[DFT (LDA)] orthorhombic Mo1 Te8 Ti2 W1 (Pmm2, #25), point defect Ta_Mo, sublattice concentration 1/4: density of electronic states g(E) within roughly 0.4 eV on either side of the Fermi level = 0.764 states/eV per atom
[r2SCAN+SOC] orthorhombic Al1 S1 Zr3 (Cmcm, #63), neutral point defect Alᵢ, cell size N_atoms = 30: density of electronic states g(E) within roughly 0.4 eV on either side of the Fermi level = 0.570 states/eV per atom
[r2SCAN+rVV10] cubic Nb3 Rh1 (Pm-3n, #223): density of electronic states g(E) within roughly 0.4 eV on either side of the Fermi level = 0.816 states/eV per atom
[DFT (r2SCAN)] cubic Ga4 Mg1 Sc8 Zn3 (Pm-3m, #221): density of electronic states g(E) within roughly 0.4 eV on either side of the Fermi level = 0.601 states/eV per atom, Sc₂ZnGa–Sc₂MgGa mixing energy (Fm-3m endmembers as reference) = -0.389 meV atom⁻¹